Simulation summary

formula & space group & case & method & remark & result \\
\hline
Si at the coincidence-site interface formed by joining Ir(111) to Ti(0001) & - & one solute atom per 1.02 nm², matched at 16:13 surface cells, rotated by 13.9°, Ti strained by 2.7% and 2.7% & r2SCAN & not checked against measurements; an idealized interface, with no sites tried inside the Ti; the interface's composition is only metastable; a lower structure may exist & segregation energy from a substitutional site in bulk Ir (negative if bound) (most stable site) -0.18 eV \\
W & Im-3m & ordered alloy with Re on 1 of 16 W sites, neutral W15Re cell of symmetry Pm-3m, in tension along [100], other stresses relaxed & r2SCAN & - & transverse strain (along [010], at 1% tensile strain) -0.3 %; transverse strain (along [010], at 2.5% tensile strain) -0.7 %; transverse strain (along [010], at 5% tensile strain) -1.3 %; transverse strain (along [010], at 7.5% tensile strain) -2.0 %; transverse strain (along [010], at 10% tensile strain) -2.8 %; transverse strain (along [010], at 12.5% tensile strain) -3.6 % \\
In-on-P substitution close to the interface of a pseudomorphic In$_{0.5}$Ga$_{0.5}$As layer on InP(001) & - & 5.2 Å into the InP from interface 1, at a site bonded to 4 In & HISS & one site in one model; the same calculation in HSE06 missed its lab check & transition level above valence band of In0.5Ga0.5As (+1/0) 0.25 eV; transition level above valence band of In0.5Ga0.5As (0/-1) 0.60 eV \\
reaction Ir(C2H4)2(acac)* + O* → Ir(CH3C(O)CC(CH3)O)(C2H4)2* + OH* on Ir(211) precovered with 7.7 O per nm² & - & 1.82 nm² cell, acac: acetylacetonate & rev-vdW-DF2 & this method missed its lab check on clean surfaces' barriers; the barrier may be too high, as the path starts above the reactants' lowest state & activation barrier from the separately adsorbed reactants 2.49 eV \\
monoclinic zirconia & - & Ta$_{Zr}$–Al$_{Zr}$ pair, charge -1, spin 1/2, about C1 symmetry, nucleus: Zr with 7 O at 2.06 to 2.34 Å, 3.24 Å from the atom with the most spin & HSE06 & - & net spin on the atom (in its Voronoi cell) 0.068 electrons; net s spin on the atom (in its PAW sphere) 0.004 electrons; net d spin on the atom (in its PAW sphere) 0.047 electrons; net f spin on the atom (in its PAW sphere) 0.001 electrons \\
boron nitride & No. 216 & B PKA, bonded to 4 N, 184-atom cell at 0 K, kicked about 3° off [100], 53° from pointing at a bonded neighbour, on a line that passes 0.2 Å from the B atom 3.6 Å ahead, one trajectory after a recoil of 35.7 eV & PBEsol on r²SCAN geometries & not checked against measurements & energy stored in the relaxed damage 15.42 eV \\
monoclinic hafnium oxide & No. 14 & Nb$_{Hf}$–F$_{O}$ pair, in its lowest form at each charge & DD-r²SCAN & the supercell may bias an open shell's anisotropy; not checked against measurements & lowest principal value of the elastic dipole (positive if it expands the crystal) (charge +1, Fermi level at the valence band top) -6.0 eV; middle principal value of the elastic dipole (positive if it expands the crystal) (charge +1, Fermi level at the valence band top) -1.1 eV; highest principal value of the elastic dipole (positive if it expands the crystal) (charge +1, Fermi level at the valence band top) 1.6 eV \\
trimolybdenum silicide & No. 223 & C$_{i}$, most stable site, C next to 1 Si and 1 Mo, C taken from diamond & PBEsol on rescaled r²SCAN geometries & not checked against measurements & solution energy (without zero-point energy) 3.58 eV \\
Ge-N cleavage by aqueous OH⁻ etchant on surface-oxidized Ge nitride (surface cluster model GeF$_{3}$-NH$_{2}$) & - & 3 further explicit waters, etchant at 1 mol/L, an alternative to the lowest path found, associative path & ωB97M-V/SMD//B3LYP-D4 & this method missed its lab check & Gibbs energy barrier at 25 °C (largest rise from the reactants or any minimum reached first) 45.6 kJ/mol \\
B1 magnesium oxide & - & S$_{O}$, charge +1, spin 1/2, about D2h symmetry, nucleus: Mg with 5 O at 1.95 to 2.14 Å and 1 S at 2.31 Å, 2.31 Å from the atom with the most spin, mean of 2 alike & PBEsol on HSE06 geometries & - & quadrupole coupling eQVzz/h of ²⁵Mg -7.73 MHz; net spin on the atom (in its Voronoi cell) -0.002 electrons \\
(0001) face of beta-Si$_{3}$N$_{4}$ carrying 6.0 NH$_{2}$ sites and 6.0 NH sites per nm² & - & band of the wag of NH2 bonded to Ru and Si (one mode per cell) at the reacting site after the step Ru(dmbd)(CO)3 → Ru(dmbd)(CO)2* + CO (dmbd = 2,3-dimethylbutadiene), 1.5 nm² cell & PBEsol & not checked against measurements; the product may have lower forms & infrared intensity (per cell, field normal to the surface) 52 km/mol \\
reaction Co(EtCp)2(g) + 2 SiCl4(g) + 9 H2(g) → CoSi2(s) + 7 C2H4(g) + 8 HCl(g) & - & - & r²SCAN+rVV10//rev-vdW-DF2 & this method missed its lab check, putting depositions too far uphill & electronic reaction energy 7.03 eV; reaction free energy with each gas at 1 bar (200 °C) 4.32 eV; reaction free energy with each gas at 1 bar (300 °C) 3.64 eV; reaction free energy with each gas at 1 bar (400 °C) 3.00 eV \\